DFT results

| Crystal | Space group | Case | Method | Remark | Result |
|---|---|---|---|---|---|
| CuI* on Al/Cu-terminated η2-CuAl(001), Miller indices in the b < c < a setting | - | - | rev-vdW-DF2 | - | ΔZPE of adsorption 0.02 eV; q_ads (Bader) -0.93 e; work-function difference between the surface with and without the adsorbate, one adsorbate per 1.23 nm² 0.31 eV; maximum harmonic vibrational wavenumber of the adsorbate 223 cm⁻¹ |
| β-Si3N4(0001) with 6.0 NH2/nm² and 6.0 NH/nm² | - | band of the antisymmetric C-H stretch of CH3 bonded to N (the lower in wavenumber of 2 such; 2 modes per cell) at the reacting site after the step N-H* + Mo(NtBu)2(NMe2)2 → N-Mo(NtBu)2(NMe2)* + HNMe2, 1.5 nm² cell | GGA-PBEsol | not checked against measurements; the product may have lower forms; rough, from few k-points | per-cell infrared absorption intensity summed over x and y in the surface plane 110 km/mol |
| clean Ag(111) | - | ordered monolayer of the carboxylic acid C11H5F17O2 (R-COOH → RCOO* + ½ H2, R = 1H,1H,2H,2H-perfluorodecyl), 2.32 molecules per nm², 1 per cell | rev-vdW-DF2 | this kind of calculation missed its lab check; such changes were mostly too negative | work function change upon coating 0.60 eV |
| cubic Y2O3 | - | Zr replacing Y paired with an interstitial H atom, charge 0, C1 symmetry, local vibrational mode: the 3rd highest of 3 | HSE06 at r2SCAN's lattice | - | harmonic frequency ω 945 cm⁻¹ |
| HfO2 | Pca21 | Sr on Hf's site next to Sr on Hf's site, charge 0, spin 1, about C1 symmetry, nucleus: O with 1 O at 1.46 Å, 2 Hf at 2.09 to 2.56 Å and 2 Sr at 2.39 to 2.48 Å, part of the defect, 3.35 Å from the atom with the most spin | HSE | the electron may be partly the host's own | ¹⁷O principal hyperfine coupling constant (smallest in magnitude) -0.39 MHz; intermediate-magnitude principal value of the ¹⁷O hyperfine tensor 0.51 MHz; largest-magnitude principal value of the ¹⁷O hyperfine tensor 0.68 MHz; A_iso^core(¹⁷O) 0.14 MHz |
| silicon dangling bond backed by one germanium, one oxygen and one silicon atom near the interface of HfO2/SiO2 on Si0.75Ge0.25(001) strained to the silicon lattice | - | 0.6 Å into the Si0.75Ge0.25 from interface 1, the upper (001) face of Si0.75Ge0.25 against SiO2, total charge 0, reaction: Si• + H2O → Si-OH + H | HSE | one path at one site in one model; the released atom ends up bonded, not free; an end point may not be fully relaxed; the path dips below its start; not checked against measurements | energy of the reaction-path starting point relative to the neutral dangling bond and H2O at infinite separation 0.09 eV |
| Ge | - | In at a substitutional site paired with N at a substitutional site, at the measured lattice, charge -1, spin 1/2, about C3v symmetry, nucleus: Ge with 4 Ge at 2.45 to 2.46 Å, 9.72 Å from the atom with the most spin, mean of 3 alike | DD-PBE0 on HSE06 geometries | the cell is far too small for this state; sensitive to the k-mesh; rough, as it's sensitive to the k-mesh; the isotropic part lacks core polarization | ⁷³Ge Fermi contact hyperfine interaction -8.09 MHz; b(⁷³Ge) (hyperfine tensor with A∥ = a + 2b) -0.15 MHz |
| monatomic iodine adsorbed on the (111) facet of Ir after adsorption of ethyl-Cp groups to an areal density of 1.9 nm⁻² | - | 1.61 nm² cell | rev-vdW-DF2 | - | closest I(ads)–Ir(surf) contact 2.77 angstrom |
| the reaction acac* + N2H4* → Hacac* + NH2NH* on Pt(111) | - | Hacac: acetylacetone (enol), acac: acetylacetonate | rev-vdW-DF2 | this method missed its lab check; a lower minimum lies just before the saddle | activation energy relative to the separately adsorbed reactants 0.13 eV |
| In-Zn-O in the amorphous phase (In:Zn at. ratio 1:3) | - | O atom (bonded to 4 Zn; 3.39 Å from the defect) at an O vacancy holding one H (charge -1; as H on metal; the missing O was bonded to 2 In and 2 Zn; nearest metals Zn at 2.1 Å, In at 2.2 Å, In at 2.3 Å, Zn at 2.8 Å and Zn at 3.0 Å) | HSE06 on r2SCAN geometries | such values missed their lab check; a learned potential made the glass; it may ionize in a larger cell; metals trap two of the electrons, and in HSE06 such forms are almost never as stable as charge +1 | ¹⁷O quadrupole coupling C_Q (eQV_zz/h) 2.47 MHz |
| the reactant complex of the gas-phase ligand exchange TaH(CH3)3Cl + BH3 → TaH2(CH3)3 + BH2Cl | - | singlet | ωB97X-D3(BJ) | - | d(Ta–Cl) for the bond broken by the reaction 2.31 angstrom; Ta-Cl MBO (bond broken on reaction) 1.12; d(B–H) for the bond broken by the reaction 1.26 angstrom; B-H MBO (bond broken on reaction) 0.61; Ta-H internuclear distance for the bond formed in going from reactants to products 2.02 angstrom; Mayer bond order of the Ta–H bond formed in the reaction 0.32 |
| Al3 Ni2 | P-3m1, trigonal | Mn in solid solution, rich limits set by the pure elements or spontaneous vacancies, ignoring other compounds | RPBE on r2SCAN geometries | the same calculation in r2SCAN missed its lab check; this route is in doubt | equilibrium activation energy for diffusion by the Ni vacancy mechanism, relative to its most stable site (Ni-rich limit) 5.49 eV; equilibrium Ea for Al-vacancy-assisted diffusion from the ground-state site, Ni-rich 2.40 eV; equilibrium Ea for Ni-vacancy-assisted diffusion from the ground-state site, Al-rich 2.58 eV; equilibrium activation energy for diffusion by the Al vacancy mechanism, relative to its most stable site (Al-rich limit) 4.45 eV |
| SiH3Cl(ad) → SiH3(ad) + Cl(ad) on NiSi(111) (Ni/Si-terminated) with dmap precoverage 1.9 nm⁻² | - | 1.54 nm² cell, dmap: 1-dimethylamino-2-propoxide | harmonic transition-state theory on optB88-vdW//rev-vdW-DF2 | the same calculation in rev-vdW-DF2 missed its lab check on clean surfaces' barriers; the layer has a lower arrangement that the search missed; the barrier may be too low, as DFT didn't follow the whole path | log10 of the forward rate constant in s⁻¹ at 200 °C 11.0; log10 of the forward rate constant in s⁻¹ at 300 °C 11.2; log10 of the forward rate constant in s⁻¹ at 400 °C 11.4; log₁₀(k_−1/s⁻¹), reverse step, per site with θ = 1 for each reacting adsorbate, T = 300 °C 1.8; log10 γ (reaction probability per gas-phase collision with the surface, no blocking by the layer, 300 °C) -0.1 |
| overall reaction Mo(C6H6)2(g) + 12 O2(g) → Mo(s) + 12 CO2(g) + 6 H2(g) | - | - | ωB97M-V with measured sublimation enthalpies | this method missed its lab check | ΔH_rxn(298 K) -51.44 eV |
| m-ZrO2 | - | Al replacing Zr paired with C replacing O, in its lowest form at each charge | DD-r2SCAN | not checked against measurements | relaxation volume in charge state +1 with the Fermi level at the valence band maximum -0.9 Å^3; charge-state +1 relaxation volume, Fermi level pinned to the conduction band edge -0.6 Å^3; dE_f/dε_∥ ((001) biaxial strain, tension positive, charge state +1, EF = E_VBM) -84 meV/%; dE^f/dε under [100] uniaxial tension, charge state +1, EF = EV -76 meV/% |
| transition structure of the aqueous acid hydrolysis (H3O⁺) of Ta-O in the TaO(OH)2-OTaO(OH)2 model cluster of Ta2O5 | - | 4 further explicit waters, etchant at 1 mol/L, hydrolysis; at this point: Ta-O breaks | B3LYP-D4/C-PCM | - | magnitude of the unstable-mode frequency 127 cm⁻¹ |